Relaxed structures from a DFT study of Zn on Al's site near the interface of amorphous Al2O3 on amorphous InGa3Zn2O8

They can include metastable forms and reference structures, such as a clean host or a free molecule. Learned potentials proposed many of the starting structures, and made any amorphous part.

A periodic cell (Al51Ga30In10O158Zn21, net moment 1 μB), relaxed in r2SCAN:
270
Lattice="11 0 0 0 11 0 0 0 25.3497" pbc="T T T"
Ga 8.382 3.903 0.224
O 7.882 9.382 0.238
O 0.289 9.918 0.289
In 2.499 3.904 0.467
Zn 3.596 0.689 0.711
Zn 7.608 0.35 0.755
O 5.616 7.175 0.758
Ga 5.533 5.218 0.979
Ga 3.422 7.338 1.03
Ga 9.594 9.095 0.957
O 8.975 5.458 1.149
O 5.758 3.181 1.213
O 3.676 5.468 1.176
O 1.512 7.742 1.223
In 0.003 6.189 1.298
O 8.983 2.812 1.597
O 2.972 2.29 1.701
Zn 10.926 2.865 1.717
O 3.302 10.085 1.713
O 0.354 0.984 1.777
Zn 1.441 9.757 1.923
O 8.994 10.564 2.15
O 6.275 0.341 2.177
O 0.816 4.443 2.337
O 9.867 7.798 2.346
Ga 6.031 2.083 2.625
O 6.01 5.489 2.808
Zn 8.309 6.398 2.768
O 3.929 7.816 2.789
O 7.256 7.998 3.072
Ga 10.287 0.383 3.203
Zn 8.71 3.657 3.281
Ga 5.626 7.272 3.317
Ga 3.854 9.841 3.442
Ga 2.823 2.011 3.488
In 7.29 10.008 3.483
O 0.388 9.84 3.619
O 7.296 2.436 3.915
O 4.651 2.519 3.875
Zn 4.772 4.558 3.916
O 0.948 6.697 3.85
Ga 10.732 8.072 3.969
O 2.861 0.324 4.106
Ga 1.289 4.785 4.107
O 10.021 1.888 4.295
O 8.724 5.234 4.291
Zn 2.789 7.128 4.337
O 5.422 9.769 4.392
O 1.772 2.939 4.625
O 3.117 5.215 4.678
O 8.691 10.69 4.914
O 2.959 8.905 5.039
O 5.18 7.221 5.146
Ga 8.31 1.53 5.205
Zn 1.629 10.354 5.159
Ga 5.469 2.431 5.586
O 5.907 4.234 5.613
O 10.062 8.012 5.64
O 0.531 4.704 5.843
Zn 10.678 2.93 5.961
Ga 4.636 8.847 5.97
O 6.654 1.128 6.101
In 7.808 5 6.202
Zn 4.807 5.845 6.373
O 8.733 2.874 6.488
In 2.405 3.847 6.627
Zn 10.776 6.345 6.611
O 4.029 2.422 6.748
In 9.15 9.58 6.693
O 0.595 10.316 6.723
O 4.551 10.445 6.986
O 7.118 9.155 7.192
O 1.388 7.067 7.444
Ga 6.328 10.795 7.396
O 0.907 2.507 7.545
O 9.202 5.755 7.454
O 6.334 6.017 7.595
O 3.679 5.093 7.734
Zn 1.441 0.657 7.815
O 4.251 8.05 7.767
Ga 0.899 8.755 7.782
O 8.867 0.254 8.075
O 10.148 8.841 8.448
Ga 4.448 1.894 8.453
In 8.038 2.218 8.466
O 6.138 1.156 8.696
Zn 2.95 6.731 8.667
Ga 3.875 9.781 8.67
In 6.222 7.802 8.762
O 3.145 0.712 8.88
Ga 5.475 4.826 8.902
O 7.147 4.011 9.042
O 2.059 9.472 8.967
Zn 8.818 5.134 9.223
Ga 0.386 2.784 9.444
O 9.616 3.225 9.488
O 4.571 3.277 9.647
O 5.53 9.696 9.596
O 0.271 0.858 9.738
O 1.775 4.008 9.692
Ga 9.596 10.942 9.784
O 4.945 6.293 9.929
O 7.847 7.232 9.94
Ga 9.558 7.87 9.881
O 10.226 6.22 10.232
Zn 1.944 0.04 10.384
Zn 6.303 0.228 10.573
O 8.212 0.999 10.57
O 2.349 6.956 10.631
Ga 3.158 3.352 10.801
O 9.78 9.457 10.945
In 0.915 5.417 11.06
O 3.084 9.851 11.337
O 2.523 1.766 11.494
In 9.142 2.61 11.648
O 0.161 3.32 11.646
Zn 7.783 6.308 11.719
Ga 4.367 6.414 11.699
Ga 2.255 8.357 11.896
O 3.548 4.692 12.016
O 5.344 1.028 12.062
O 8.269 4.489 12.176
O 6.035 6.942 12.366
Zn 3.657 0.249 12.554
Ga 1.058 1.684 12.73
O 10.271 1.137 12.835
Ga 9.84 9.09 12.779
O 8.486 7.823 12.935
O 0.661 8.405 12.943
O 3.485 7.492 13.009
O 0.685 5.717 13.056
Ga 6.185 1.89 13.404
O 1.912 0.126 13.464
Ga 6.718 8.231 13.531
O 5.946 3.693 13.645
O 8.03 2.186 13.656
Zn 10.968 4.087 13.654
Al 7.768 4.13 13.847
Zn 4.053 4.159 13.768
O 6.59 10.032 13.784
O 1.394 2.881 14.04
Al 0.754 7.041 14.129
O 9.684 10.028 14.353
Ga 9.439 0.97 14.558
O 9.421 4.308 14.738
O 7.391 5.639 14.79
Al 3.72 7.514 14.839
O 4.187 5.716 15.037
O 5.526 1.373 15.114
O 5.762 7.642 15.104
O 3.335 9.34 15.068
Al 1.952 10.496 15.089
O 2.059 6.778 15.239
O 10.37 7.243 15.171
Al 6.491 10.855 15.307
O 3.299 3.443 15.54
Al 8.879 6.323 15.565
Al 5.836 5.822 15.675
O 10.521 1.979 15.828
Al 1.448 2.526 15.796
Al 9.95 8.931 15.76
O 8.09 0.381 15.909
Al 2.543 5.137 15.889
O 2.255 0.947 16.042
O 0.631 9.656 16.035
O 8.341 8.11 16.054
Al 4.809 2.71 16.161
O 0.864 4.286 16.218
Al 9.859 3.622 16.417
O 5.835 4.132 16.504
O 5.773 9.814 16.519
Al 6.673 8.216 16.707
Al 4.083 9.405 16.689
O 4.041 7.685 16.948
O 8.146 2.901 16.981
O 9.019 5.243 17.018
O 6.654 6.39 17.24
Al 7.352 4.45 17.385
Al 8.06 1.231 17.473
O 4.372 1.925 17.642
O 2.692 5.341 17.639
O 2.928 10.192 17.657
O 1.599 2.511 17.828
Al 1.15 9.624 17.771
Al 2.732 1.021 17.906
Al 2.944 7.018 18.13
Al 1.234 4.339 18.2
O 1.459 7.954 18.249
O 10.284 9.104 18.238
O 6.628 0.645 18.342
O 10.364 3.47 18.257
O 6.983 8.579 18.442
O 9.443 0.823 18.511
O 0.96 0.194 18.635
Al 0.009 1.816 18.595
O 0.193 5.731 18.698
Al 7.329 6.867 18.937
Al 10.804 7.446 18.924
Al 9.52 5.041 19.011
O 7.577 4.782 19.121
Al 5.203 1.581 19.191
O 9.075 6.867 19.213
Al 6.481 10.086 19.354
Al 9.539 10.261 19.393
O 3.471 0.96 19.669
O 4.846 9.361 19.689
O 3.577 6.848 19.751
O 1.963 4.227 20.012
O 6.009 2.931 20.14
O 6.057 6.471 20.117
O 0.532 1.889 20.319
O 8.03 10.094 20.271
Al 1.081 0.146 20.51
Al 6.214 4.724 20.523
O 5.763 0.479 20.625
O 2.238 9.764 20.633
Al 3.023 5.484 20.677
O 0.272 7.504 20.726
Al 5 7.843 20.674
Al 3.924 10.534 20.682
O 9.817 4.632 20.751
O 10.541 10.288 20.822
Al 1.435 3.041 21.226
O 4.409 4.635 21.381
Al 6.592 1.826 21.488
Al 0.066 5.713 21.591
Al 1.883 8.257 21.609
O 1.808 6.332 21.725
O 6.323 8.554 21.702
O 3.686 8.152 21.943
Al 7.679 9.553 21.928
O 8.285 2.296 21.978
Al 8.84 4.09 22.146
O 7.228 4.867 22.053
O 2.79 2.438 22.248
O 1.106 0.389 22.313
O 0.626 4.059 22.412
O 4.011 10.918 22.511
Al 10.708 10.191 22.642
Al 4.195 3.434 22.681
O 9.183 9.059 22.749
O 9.903 6.082 22.825
O 7.159 0.074 22.885
O 5.687 2.496 22.857
Al 2.582 0.83 23.07
O 0.913 8.835 23.069
Al 8.482 1.307 23.478
Al 6.653 5.768 23.482
O 5.064 6.343 23.483
Al 4.315 7.883 23.541
Al 9.321 7.49 23.607
Al 5.448 10.778 23.58
O 10.011 0.479 23.89
O 9.328 3.763 23.903
Al 0.093 4.001 24.073
O 7.65 7.113 24.084
O 5.448 9.129 24.217
O 4.081 3.51 24.441
O 2.157 0.584 24.725
O 2.949 7.988 24.652
Al 5.741 2.607 24.782
O 6.708 4.569 24.848
Al 1.129 8.398 24.827
O 5.148 0.883 24.91
O 7.573 1.917 24.873
O 0.971 5.192 25.015
O 10.347 7.724 25.032
O 0.54 2.618 25.087
Al 6.665 8.199 25.13
Al 0.447 0.774 25.255

A periodic cell (Al51Ga30In10O158Zn21, net moment 1 μB), relaxed in HSE06:
270
Lattice="11 0 0 0 11 0 0 0 25.3497" pbc="T T T"
Ga 8.359 3.919 0.213
O 7.853 9.357 0.224
O 0.268 9.894 0.269
In 2.522 3.895 0.393
Zn 7.51 0.299 0.684
Zn 3.581 0.684 0.666
O 5.608 7.187 0.715
Ga 5.535 5.239 0.945
Ga 9.572 9.081 0.919
Ga 3.422 7.326 0.989
O 3.676 5.46 1.122
O 8.93 5.478 1.139
O 5.775 3.185 1.194
In 10.957 6.183 1.223
O 1.497 7.708 1.179
O 8.977 2.848 1.594
Zn 10.927 2.878 1.648
O 0.332 0.99 1.728
O 2.957 2.307 1.669
O 3.27 10.127 1.746
Zn 1.428 9.693 1.879
O 8.968 10.537 2.135
O 6.272 0.356 2.191
O 0.719 4.488 2.342
O 9.862 7.793 2.322
Ga 6.039 2.1 2.611
O 5.979 5.516 2.784
Zn 8.288 6.412 2.756
O 3.917 7.818 2.753
Ga 10.274 0.386 3.122
O 7.238 7.999 3.11
Zn 8.681 3.67 3.267
Ga 5.6 7.293 3.317
Ga 2.816 2.025 3.451
Ga 3.839 9.887 3.455
In 7.278 10.008 3.461
O 0.362 9.842 3.582
O 4.644 2.547 3.853
O 7.27 2.451 3.94
Zn 4.761 4.58 3.899
O 0.942 6.742 3.905
Ga 10.697 8.085 3.953
O 2.86 0.367 4.14
Ga 1.247 4.833 4.071
O 9.995 1.834 4.279
O 8.692 5.238 4.291
Zn 2.798 7.145 4.304
O 5.41 9.756 4.381
O 1.747 2.963 4.569
O 3.091 5.213 4.658
O 8.609 10.677 4.94
O 2.948 8.929 5.02
O 5.119 7.219 5.147
Zn 1.583 10.343 5.105
Ga 8.297 1.52 5.211
Ga 5.478 2.458 5.553
O 5.9 4.266 5.614
O 10.021 8.031 5.631
Zn 10.703 2.909 5.849
O 0.514 4.704 5.816
Ga 4.609 8.857 5.96
O 6.637 1.162 6.118
In 7.807 4.975 6.186
Zn 4.806 5.858 6.418
O 8.751 2.861 6.498
In 2.437 3.876 6.5
Zn 10.74 6.344 6.577
O 4.046 2.461 6.731
In 9.106 9.584 6.69
O 0.563 10.315 6.688
O 4.546 10.444 6.985
O 7.096 9.176 7.232
O 0.965 2.481 7.442
Ga 6.313 10.822 7.39
O 9.175 5.727 7.451
O 1.299 7.089 7.486
O 3.598 5.109 7.728
O 6.307 6.002 7.659
Zn 1.516 0.601 7.761
O 4.227 8.055 7.78
Ga 0.841 8.782 7.78
O 8.846 0.276 8.067
Ga 4.446 1.941 8.44
In 8.042 2.228 8.488
O 10.102 8.905 8.492
O 6.126 1.185 8.699
Zn 2.881 6.739 8.667
Ga 3.873 9.794 8.663
In 6.186 7.823 8.778
O 3.163 0.751 8.875
O 2.042 9.558 8.884
Ga 5.465 4.842 8.965
O 7.131 3.995 9.106
Ga 0.358 2.729 9.197
Zn 8.779 5.147 9.227
O 9.651 3.223 9.549
O 4.474 3.323 9.642
O 5.503 9.712 9.607
O 0.264 0.87 9.682
Ga 9.607 10.927 9.756
O 1.582 3.942 9.884
Ga 9.499 7.926 9.926
O 4.89 6.307 9.974
O 7.793 7.295 9.972
O 10.1 6.25 10.309
Zn 1.948 0.074 10.361
Zn 6.312 0.247 10.562
O 8.239 1.003 10.555
O 2.163 6.982 10.602
Ga 3.095 3.347 10.853
O 9.793 9.488 10.993
In 0.793 5.505 11.147
O 3.026 9.82 11.308
O 2.492 1.738 11.522
In 9.151 2.57 11.693
O 0.175 3.433 11.818
Zn 7.878 6.309 11.767
Ga 4.467 6.371 11.773
Ga 2.237 8.321 11.908
O 3.574 4.677 12.047
O 5.348 1.018 12.065
O 8.302 4.449 12.184
O 6.109 6.896 12.424
Zn 3.713 0.146 12.535
Ga 1.138 1.551 12.836
Ga 9.87 9.117 12.847
O 10.338 1.153 12.851
O 3.527 7.484 12.975
O 8.521 7.856 12.957
O 0.669 8.402 12.999
O 0.559 5.762 13.149
Ga 6.204 1.849 13.418
O 2.005 0.044 13.513
O 8.042 2.067 13.597
Ga 6.763 8.229 13.566
O 6.014 3.664 13.659
Zn 4.126 4.127 13.789
O 6.584 10.025 13.797
Al 7.817 4.105 13.858
Zn 0.124 4.163 14.008
O 1.457 2.82 14.05
Al 0.718 7.084 14.235
O 9.725 10.042 14.432
Ga 9.455 0.965 14.593
O 9.394 4.008 14.74
O 7.486 5.656 14.781
Al 3.76 7.5 14.826
O 4.235 5.712 15.022
O 5.543 1.358 15.125
O 5.785 7.628 15.11
O 3.399 9.298 15.094
O 2.106 6.769 15.221
Al 2.04 10.471 15.156
O 10.354 7.274 15.311
Al 6.504 10.837 15.328
O 3.359 3.438 15.535
Al 5.896 5.81 15.646
Al 8.803 6.464 15.734
Al 1.501 2.516 15.84
O 8.089 0.381 15.929
O 10.567 1.917 15.888
Al 2.605 5.134 15.893
Al 9.982 8.988 15.93
O 2.328 0.956 16.049
O 0.707 9.651 16.037
O 0.93 4.289 16.09
O 8.31 8.199 16.099
Al 4.844 2.693 16.186
Al 9.779 3.517 16.447
O 5.872 4.13 16.475
O 5.78 9.802 16.529
Al 4.113 9.358 16.735
Al 6.641 8.216 16.755
O 9.011 5.182 16.983
O 4.089 7.647 17.004
O 8.118 2.854 17.05
O 6.719 6.38 17.203
Al 7.353 4.425 17.407
Al 8.039 1.183 17.515
O 2.709 5.324 17.634
O 2.952 10.196 17.635
O 4.405 1.936 17.674
O 1.634 2.535 17.803
Al 1.2 9.621 17.772
Al 2.77 1.022 17.922
O 10.277 9.112 18.111
O 10.394 3.459 18.217
Al 1.254 4.352 18.227
Al 2.948 6.991 18.167
O 1.484 7.961 18.239
O 6.616 0.591 18.357
O 9.461 0.807 18.492
O 6.933 8.539 18.482
O 0.983 0.199 18.598
Al 0.025 1.803 18.556
O 0.193 5.742 18.559
Al 9.55 5.074 18.959
Al 7.332 6.838 18.956
Al 10.837 7.439 18.956
O 7.574 4.799 19.118
O 9.077 6.875 19.11
Al 5.225 1.541 19.226
Al 9.557 10.242 19.349
Al 6.466 10.05 19.42
O 3.493 0.924 19.673
O 4.804 9.356 19.653
O 3.547 6.819 19.795
O 1.943 4.266 20.034
O 6.044 2.91 20.137
O 6.042 6.452 20.118
O 8.064 10.084 20.234
O 0.561 1.885 20.268
Al 1.074 0.141 20.485
Al 6.221 4.704 20.534
O 5.809 0.462 20.646
Al 4.988 7.84 20.648
O 2.189 9.735 20.599
O 9.868 4.704 20.679
O 0.281 7.485 20.674
Al 3.86 10.462 20.684
Al 3.013 5.488 20.796
O 10.533 10.311 20.781
Al 1.394 3.053 21.215
O 4.441 4.597 21.381
Al 6.657 1.825 21.483
Al 0.137 5.819 21.531
Al 1.817 8.14 21.532
O 6.335 8.62 21.597
O 1.894 6.246 21.926
O 3.677 8.215 21.895
Al 7.703 9.583 21.895
O 8.332 2.349 21.975
O 7.263 4.877 22.039
Al 8.95 4.218 22.141
O 2.76 2.449 22.238
O 1.092 0.384 22.283
O 0.508 3.989 22.386
O 3.996 10.938 22.486
Al 4.207 3.382 22.647
Al 10.714 10.167 22.593
O 9.184 9.056 22.724
O 5.7 2.453 22.844
O 9.873 6.031 22.769
O 7.198 0.101 22.862
Al 2.56 0.828 23.037
O 0.895 8.812 23.037
Al 6.646 5.77 23.442
O 5.081 6.406 23.432
Al 8.523 1.365 23.462
Al 9.326 7.47 23.541
Al 4.284 7.921 23.49
Al 5.461 10.811 23.512
O 10.022 0.478 23.873
O 9.319 3.769 23.935
O 7.654 7.112 24.028
Al 0.084 3.972 24.055
O 5.456 9.152 24.142
O 4.097 3.478 24.408
O 2.956 8.026 24.645
O 2.147 0.562 24.692
Al 5.757 2.594 24.761
O 6.686 4.587 24.827
Al 1.121 8.386 24.778
O 5.175 0.86 24.903
O 7.577 1.916 24.864
O 0.963 5.151 25.007
O 10.332 7.702 24.988
O 0.556 2.599 25.061
Al 6.644 8.189 25.05
Al 0.433 0.754 25.21

A periodic cell (Al51Ga30In10O158Zn21, net moment 1 μB), relaxed in HSE06:
270
Lattice="11 0 0 0 11 0 0 0 25.3497" pbc="T T T"
Ga 8.366 3.919 0.22
O 7.865 9.359 0.229
O 0.276 9.898 0.273
In 2.523 3.896 0.405
Zn 7.539 0.302 0.694
Zn 3.592 0.688 0.677
O 5.618 7.186 0.724
Ga 5.538 5.233 0.942
Ga 9.583 9.078 0.928
Ga 3.426 7.327 0.987
O 3.682 5.463 1.123
O 8.946 5.474 1.145
O 5.783 3.178 1.196
In 10.972 6.181 1.243
O 1.504 7.713 1.183
O 8.984 2.843 1.596
O 0.347 0.989 1.734
O 2.968 2.309 1.677
Zn 10.932 2.876 1.66
O 3.285 10.125 1.743
Zn 1.442 9.702 1.881
O 8.985 10.535 2.145
O 6.284 0.34 2.186
O 0.743 4.476 2.347
O 9.876 7.791 2.33
Ga 6.05 2.084 2.606
O 3.929 7.822 2.745
O 5.992 5.502 2.776
Zn 8.305 6.409 2.765
Ga 10.296 0.381 3.131
O 7.248 7.997 3.095
Zn 8.681 3.665 3.27
Ga 5.614 7.281 3.286
Ga 2.828 2.018 3.458
Ga 3.855 9.88 3.452
In 7.293 10.002 3.469
O 0.383 9.839 3.589
O 7.29 2.425 3.928
O 4.66 2.528 3.851
Zn 4.778 4.561 3.892
O 0.962 6.726 3.891
Ga 10.727 8.078 3.955
O 2.874 0.357 4.137
Ga 1.273 4.816 4.08
O 10.019 1.822 4.29
O 8.699 5.231 4.294
Zn 2.817 7.131 4.294
O 5.424 9.766 4.391
O 1.768 2.952 4.583
O 3.115 5.203 4.658
O 2.961 8.916 5.011
O 8.623 10.659 4.957
O 5.135 7.215 5.116
Zn 1.606 10.337 5.113
Ga 8.316 1.506 5.203
Ga 5.484 2.44 5.554
O 5.918 4.24 5.601
O 10.064 8.026 5.633
O 0.541 4.697 5.824
Zn 10.703 2.914 5.883
Ga 4.618 8.842 5.949
O 6.654 1.153 6.12
In 7.821 4.973 6.195
Zn 4.833 5.844 6.374
O 8.758 2.847 6.486
In 2.442 3.853 6.528
Zn 10.78 6.343 6.59
O 4.047 2.423 6.728
In 9.139 9.565 6.707
O 0.63 10.299 6.721
O 4.548 10.429 6.991
O 7.122 9.164 7.244
O 9.213 5.716 7.442
Ga 6.321 10.799 7.366
O 0.951 2.487 7.477
O 1.369 7.061 7.483
O 6.344 6 7.604
O 3.671 5.07 7.711
O 4.26 8.036 7.749
Zn 1.505 0.635 7.769
Ga 0.899 8.755 7.792
O 8.893 0.252 8.09
Ga 4.452 1.895 8.432
O 10.147 8.816 8.448
In 8.044 2.202 8.461
Zn 2.951 6.708 8.645
O 6.129 1.134 8.693
Ga 3.887 9.756 8.663
In 6.217 7.791 8.763
O 3.15 0.724 8.889
Ga 5.473 4.811 8.901
O 7.142 3.98 9.039
O 2.079 9.468 8.964
Zn 8.811 5.141 9.216
Ga 0.379 2.751 9.279
O 9.642 3.22 9.508
O 4.53 3.271 9.637
O 5.497 9.657 9.635
O 0.271 0.871 9.73
O 1.696 3.954 9.774
Ga 9.591 10.954 9.808
O 4.933 6.281 9.911
O 7.851 7.188 9.921
Ga 9.552 7.86 9.887
O 10.233 6.221 10.275
Zn 1.943 0.046 10.369
Zn 6.274 0.226 10.567
O 8.196 1.019 10.552
O 2.37 6.923 10.68
Ga 3.133 3.322 10.815
O 9.747 9.447 10.946
In 0.891 5.393 11.113
O 3.008 9.854 11.384
O 2.477 1.784 11.592
In 9.132 2.614 11.634
Zn 7.722 6.313 11.73
Ga 4.295 6.439 11.662
O 0.116 3.323 11.857
Ga 2.222 8.344 11.933
O 3.546 4.678 12.004
O 5.316 1.022 12.07
O 8.254 4.488 12.182
O 5.97 6.962 12.35
Zn 3.623 0.242 12.583
O 10.194 1.004 12.745
Ga 0.954 1.609 12.745
Ga 9.803 9.068 12.788
O 8.427 7.833 12.925
O 0.607 8.354 12.933
O 3.456 7.495 13.043
O 0.817 5.674 13.132
Ga 6.173 1.869 13.406
O 1.892 0.133 13.527
Ga 6.667 8.236 13.531
O 8.018 2.158 13.62
O 5.97 3.673 13.652
Zn 10.904 4.133 13.682
Zn 4.155 4.265 13.743
O 6.558 10.039 13.797
Al 7.758 4.138 13.854
Al 0.745 7.04 14.163
O 0.972 2.624 14.295
O 9.658 9.985 14.376
Ga 9.33 0.889 14.46
O 9.375 4.3 14.76
O 7.365 5.657 14.784
Al 3.709 7.535 14.871
O 5.497 1.375 15.113
O 4.168 5.722 15.067
O 5.738 7.647 15.112
O 3.338 9.35 15.108
O 10.337 7.235 15.173
Al 1.961 10.51 15.151
O 2.048 6.815 15.28
Al 6.447 10.848 15.326
O 3.261 3.434 15.472
Al 8.826 6.358 15.603
O 10.441 1.955 15.723
Al 5.825 5.838 15.701
Al 9.954 8.923 15.817
O 8.052 0.391 15.889
Al 2.527 5.182 15.908
Al 1.617 2.578 15.951
O 0.628 9.669 16.05
O 2.297 0.955 16.1
O 8.324 8.119 16.076
Al 4.79 2.704 16.171
O 0.883 4.283 16.218
Al 9.835 3.657 16.427
O 5.818 4.128 16.495
O 5.753 9.804 16.532
Al 6.657 8.22 16.735
Al 4.074 9.383 16.741
O 8.143 2.893 16.973
O 8.985 5.237 17.012
O 4.034 7.665 16.976
O 6.644 6.39 17.238
Al 7.334 4.437 17.396
Al 8.037 1.224 17.471
O 2.7 5.334 17.648
O 4.364 1.943 17.666
O 2.91 10.179 17.676
Al 1.137 9.616 17.797
O 1.622 2.531 17.852
Al 2.742 0.993 17.969
O 10.37 3.456 18.219
Al 1.231 4.379 18.245
Al 2.928 7.009 18.174
O 1.457 7.954 18.25
O 10.283 9.113 18.212
O 6.615 0.633 18.328
O 9.457 0.827 18.459
O 6.947 8.571 18.459
O 0.963 0.215 18.633
Al 0.009 1.827 18.632
O 0.16 5.751 18.596
Al 9.513 5.089 18.993
Al 7.316 6.865 18.953
Al 10.807 7.453 19
O 7.562 4.783 19.116
Al 5.214 1.562 19.218
O 9.049 6.88 19.174
Al 6.466 10.081 19.396
Al 9.549 10.271 19.371
O 3.49 0.928 19.687
O 4.813 9.364 19.653
O 3.547 6.834 19.794
O 1.94 4.279 20.044
O 6.028 2.921 20.138
O 6.041 6.464 20.121
O 8.048 10.109 20.236
O 0.555 1.899 20.319
Al 1.068 0.146 20.521
Al 6.217 4.715 20.534
O 5.81 0.475 20.624
O 2.182 9.741 20.612
O 9.866 4.69 20.699
O 0.273 7.49 20.709
Al 4.991 7.85 20.655
Al 3.861 10.46 20.692
Al 3.015 5.505 20.8
O 10.507 10.358 20.816
Al 1.409 3.073 21.239
O 4.44 4.61 21.385
Al 6.65 1.831 21.481
Al 0.14 5.819 21.553
Al 1.813 8.146 21.55
O 6.332 8.619 21.616
O 1.903 6.258 21.936
O 3.68 8.228 21.899
Al 7.7 9.588 21.896
O 8.325 2.353 21.974
O 7.256 4.884 22.042
O 2.771 2.454 22.248
Al 8.937 4.219 22.153
O 1.103 0.383 22.311
O 0.532 4.015 22.405
O 4.007 10.943 22.488
Al 10.708 10.177 22.619
Al 4.213 3.398 22.657
O 9.178 9.059 22.731
O 5.702 2.464 22.846
O 9.869 6.029 22.786
O 7.194 0.107 22.859
O 0.892 8.818 23.05
Al 2.575 0.834 23.051
Al 6.646 5.777 23.449
O 5.079 6.406 23.44
Al 8.522 1.371 23.463
Al 4.29 7.926 23.494
Al 5.467 10.81 23.522
Al 9.326 7.474 23.551
O 10.02 0.484 23.884
O 9.322 3.76 23.936
O 7.654 7.115 24.038
Al 0.086 3.98 24.067
O 5.46 9.153 24.155
O 4.103 3.488 24.417
O 2.959 8.028 24.644
O 2.158 0.571 24.705
Al 5.761 2.593 24.764
O 6.694 4.588 24.83
Al 1.123 8.387 24.787
O 5.173 0.866 24.901
O 7.579 1.915 24.867
O 0.967 5.157 25.02
O 10.335 7.705 24.997
O 0.561 2.603 25.067
Al 6.652 8.194 25.063
Al 0.443 0.759 25.218
